compound  case  theory  remark  result
the aqueous cleavage of the Ga-O bond of GaF2(H2O)-OGa(OH)2(H2O) (a cluster model of Ga2O3) by HCl  3 further explicit waters, etchant at 1 mol/L, its parts already together, a path on which the metal first binds the new group  ωB97M-V/SMD//B3LYP-D4  this method missed its lab check; includes the metal's uptake of water; the metal may hold too few waters; forms with a further bridge, which can be much lower, were left out  E<sub>elec</sub>(RC) rel. to isolated reactants -111.0 kJ/mol; electronic energy of the Ga–Cl bond-forming first transition state with respect to the separated reactants -77.0 kJ/mol; E<sub>el</sub>(intermediate) − E<sub>el</sub>(separated reactants) with the bond intact and a new non-H2O ligand on the metal -114.7 kJ/mol; electronic energy of TS2 (Ga-O bond cleavage) relative to the separated reactants -97.7 kJ/mol; electronic energy of the product complex relative to the isolated reactants -109.4 kJ/mol
aqueous-phase Si–O bond-breaking reaction between NH<sub>3</sub> and Si(OH)<sub>3</sub>-OH  associative attack at 1 molar etchant, with 3 more water molecules included explicitly  ωB97M-V/SMD//B3LYP-D4  this method missed its lab check  E<sub>elec</sub>(RC) rel. to isolated reactants -50.0 kJ/mol; electronic energy of the Si–N bond-forming first transition state with respect to the separated reactants -16.0 kJ/mol; electronic energy of adduct IM1 with respect to the separated reactants -34.0 kJ/mol; second-step (2 H transfers) transition-state electronic energy relative to the reactants at infinite separation 34.7 kJ/mol; ΔE<sub>el</sub>(separated reactants → adduct IM2) 30.5 kJ/mol; electronic energy change from the separated reactants to the third transition state, in which the Si–O bond is cleaved and H is transferred 36.4 kJ/mol
aqueous B(OH)<sub>2</sub>-NHSiH<sub>3</sub> + H<sub>3</sub>PO<sub>4</sub> reaction (B–N cleavage, SiBN cluster model)  associative attack at 1 molar etchant, with 3 more water molecules included explicitly  ωB97M-V/SMD//B3LYP-D4  this method missed its lab check  E<sub>elec</sub>(RC) rel. to isolated reactants -37.7 kJ/mol; electronic energy of the B–O bond-forming first transition state with respect to the separated reactants -13.4 kJ/mol; electronic energy ΔE of the addition intermediate referenced to the free reactants -62.3 kJ/mol; electronic energy of TS2 (B-N bond cleavage) relative to the separated reactants -34.6 kJ/mol; electronic energy of the product complex relative to the isolated reactants -70.4 kJ/mol
the aqueous cleavage of the Si-C bond of SiF3-CH3 (a cluster model of a low-k organosilicate) by H3PO4  3 further explicit waters, etchant at 1 mol/L, associative path  ωB97M-V/SMD//B3LYP-D4  this method missed its lab check  E<sub>elec</sub>(RC) rel. to isolated reactants -19.6 kJ/mol; electronic energy of the Si–O bond-forming first transition state with respect to the separated reactants -19.3 kJ/mol; electronic energy ΔE of the addition intermediate referenced to the free reactants -28.5 kJ/mol; electronic energy of the second transition state relative to the separated reactants (Si-O forms, Si-C breaks and H transfer) 99.8 kJ/mol; electronic energy of the product complex relative to the isolated reactants -102.9 kJ/mol
aqueous oxidation of the Si-Ge bond of SiH2(GeH3)-GeH3 (a cluster model of SiGe) by peracetic acid with HF  3 extra explicit H2O, preassociated etchant at 1 mol/L, concerted oxidation  ωB97M-V/SMD//B3LYP-D4  this method missed its lab check  E<sub>elec</sub>(RC) rel. to isolated reactants -28.5 kJ/mol; electronic energy of the transition state relative to the separated reactants (Si-O forms, Ge-O forms, Si-Ge breaks, O-O breaks and 2 H transfers) 66.6 kJ/mol; electronic energy of the product complex relative to the isolated reactants -464.3 kJ/mol
aqueous cleavage of the Si-H bond of SiH(SiH3)2-H (a cluster model of silicon) by F⁻ with NH4⁺  explicit solvation by 3 extra waters, 1 molar etchant in preassociated form, associative channel  ωB97M-V/SMD//B3LYP-D4  this method missed its lab check  E<sub>elec</sub>(RC) rel. to isolated reactants -22.5 kJ/mol; electronic energy of the Si–F bond-forming first transition state with respect to the separated reactants 6.6 kJ/mol; electronic energy ΔE of the addition intermediate referenced to the free reactants -2.1 kJ/mol; electronic energy of TS2 (Si–H bond cleavage and H transfer) relative to separated reactants 59.8 kJ/mol; electronic energy of the product complex relative to the isolated reactants -49.1 kJ/mol
neutral V–O bond hydrolysis in VO(OH)<sub>2</sub>–OVO(OH)<sub>2</sub> (V<sub>2</sub>O<sub>5</sub> cluster model) in water  +3 explicit H2O, pure H2O, hydrolysis  ωB97M-V/SMD//B3LYP-D4  this method missed its lab check; includes the metal's uptake of water; the metal may hold too few waters; forms with a further bridge, which can be much lower, were left out  E<sub>elec</sub>(RC) rel. to isolated reactants -44.5 kJ/mol; transition-state electronic energy for V–O bond cleavage relative to separated reactants -5.7 kJ/mol; electronic energy of the product complex relative to the isolated reactants -16.4 kJ/mol
Ge–Ge bond scission by NH<sub>2</sub>O⁻ in water for the germanium model cluster GeH<sub>2</sub>(GeH<sub>3</sub>)–GeH<sub>3</sub>  3 more waters included explicitly, 1 mol dm⁻³ etchant, proceeds directly with no adduct  ωB97M-V/SMD//B3LYP-D4  this method missed its lab check  E<sub>elec</sub>(RC) rel. to isolated reactants -25.8 kJ/mol; electronic energy of the reaction intermediate (bond broken, new group bound to the centre) relative to the isolated reactants 24.1 kJ/mol; electronic energy of the hydrogen-transfer transition state (TS2) referenced to the infinitely separated reactants 78.2 kJ/mol; electronic energy of the product complex relative to the isolated reactants -10.5 kJ/mol
the aqueous cleavage of the Zr-O bond of Zr(OH)2F-OZr(OH)3 (a cluster model of ZrO2) by HF2⁻  3 further explicit waters, etchant at 1 mol/L, a path on which the metal first binds the new group  ωB97M-V/SMD//B3LYP-D4  this method missed its lab check; includes the metal's uptake of water; the metal may hold too few waters; forms with a further bridge, which can be much lower, were left out  E<sub>elec</sub>(RC) rel. to isolated reactants -150.5 kJ/mol; electronic energy of the Zr–F bond-forming first transition state with respect to the separated reactants -137.1 kJ/mol; electronic energy of INT1 (scissile bond intact, new group other than water bound to the metal) relative to the isolated reactants -218.1 kJ/mol; electronic energy of TS2 (Zr–F bond formation) relative to separated reactants -176.8 kJ/mol; electronic energy of IM2 (uncleaved, with a new non-water group attached to the metal) relative to the sum of the isolated reactant energies -245.0 kJ/mol; ΔE(TS3, Zr–O cleavage) relative to isolated reactants -188.0 kJ/mol
aqueous-phase Ge–H bond breaking by the HF<sub>2</sub>⁻ ion in GeH<sub>2</sub>(GeH<sub>3</sub>)-H (a molecular model of germanium)  3 more waters included explicitly, 1 mol dm⁻³ etchant, proceeds directly with no adduct  ωB97M-V/SMD//B3LYP-D4  this method missed its lab check  E<sub>elec</sub>(RC) rel. to isolated reactants -18.9 kJ/mol; electronic energy of the transition state relative to the separated reactants (Ge-F forms, Ge-H breaks and H transfer) 84.1 kJ/mol; electronic energy of the product complex relative to the isolated reactants -20.3 kJ/mol
aqueous cleavage of the Si-N bond of Si(OPO(OH)2)(OH)2-NHSiH3 (a cluster model of nitride in phosphoric acid) by acid hydrolysis with H3O⁺  associative attack at 1 molar etchant, with 3 more water molecules included explicitly  ωB97M-V/SMD//B3LYP-D4  this method missed its lab check  E<sub>elec</sub>(RC) rel. to isolated reactants -64.6 kJ/mol; electronic energy of the Si–O bond-forming first transition state with respect to the separated reactants -58.4 kJ/mol; electronic energy of adduct IM1 with respect to the separated reactants -83.2 kJ/mol; electronic energy of the hydrogen-transfer transition state (TS2) referenced to the infinitely separated reactants -70.8 kJ/mol; ΔE<sub>el</sub>(separated reactants → adduct IM2) -91.6 kJ/mol; ΔE(TS3, Si–N cleavage) relative to isolated reactants -58.4 kJ/mol
the aqueous cleavage of the Nb-O bond of NbO(OH)2-ONbO(OH)2 (a cluster model of Nb2O5) by F⁻  3 further explicit waters, etchant at 1 mol/L, a path on which the metal first binds the new group  ωB97M-V/SMD//B3LYP-D4  this method missed its lab check; includes the metal's uptake of water; the metal may hold too few waters; forms with a further bridge, which can be much lower, were left out  E<sub>elec</sub>(RC) rel. to isolated reactants -83.5 kJ/mol; electronic energy of the Nb–F bond-forming first transition state with respect to the separated reactants -81.6 kJ/mol; E<sub>el</sub>(intermediate) − E<sub>el</sub>(separated reactants) with the bond intact and a new non-H2O ligand on the metal -125.9 kJ/mol; electronic energy of TS2 (Nb-O bond cleavage) relative to the separated reactants -77.9 kJ/mol; electronic energy of the product complex relative to the isolated reactants -85.4 kJ/mol
aqueous oxidation of the Ge-H bond of GeH(GeH3)2-H (a cluster model of germanium) by H2O2 with HF  3 extra explicit H2O, preassociated etchant at 1 mol/L, concerted oxidation  ωB97M-V/SMD//B3LYP-D4  this method missed its lab check  E<sub>elec</sub>(RC) rel. to isolated reactants -22.0 kJ/mol; electronic energy of the product complex relative to the isolated reactants -411.3 kJ/mol
oxidative reaction of H<sub>2</sub>O<sub>2</sub> with the Si–H bond of the silicon model cluster SiH<sub>2</sub>(SiH<sub>3</sub>)–H in aqueous medium  single-step oxidation in 1 M etchant, 3 extra water molecules treated explicitly  ωB97M-V/SMD//B3LYP-D4  this method missed its lab check  E<sub>elec</sub>(RC) rel. to isolated reactants -16.2 kJ/mol; electronic energy of the transition state relative to the separated reactants (Si-O forms, H-O forms, Si-H breaks and O-O breaks) 101.3 kJ/mol; electronic energy of the product complex relative to the isolated reactants -445.4 kJ/mol
wet-etch step in which aqueous F⁻ breaks the Si-O bond of SiH<sub>2</sub>(OSiH<sub>3</sub>)-OSiH<sub>3</sub> (a cluster representing HSQ)  associative attack at 1 molar etchant, with 3 more water molecules included explicitly  ωB97M-V/SMD//B3LYP-D4  this method missed its lab check  E<sub>elec</sub>(RC) rel. to isolated reactants -23.6 kJ/mol; electronic energy ΔE of the addition intermediate referenced to the free reactants -54.9 kJ/mol; electronic energy of the product complex relative to the isolated reactants -44.5 kJ/mol
the aqueous cleavage of the Si-C bond of Si(OSiH3)(OH)2-CH3 (a cluster model of a low-k organosilicate) by OH⁻  3 further explicit waters, etchant at 1 mol/L, associative path  ωB97M-V/SMD//B3LYP-D4  this method missed its lab check  E<sub>elec</sub>(RC) rel. to isolated reactants -81.1 kJ/mol; electronic energy of TS1 (Si–O bond formation and H transfer) relative to the separated reactants -22.0 kJ/mol; electronic energy ΔE of the addition intermediate referenced to the free reactants -58.0 kJ/mol; electronic energy ΔE<sub>el</sub> of the second TS (H transfer with rupture of the Si–C bond) referenced to the infinitely separated reactants 48.6 kJ/mol; electronic energy of the product complex relative to the isolated reactants -162.6 kJ/mol